DFT results

## SnBrI3 [P21], at 2 GPa
rVV10 results
longest distance from Br to its first shell of neighbours: 2.518 Å
change in volume: -12.72 %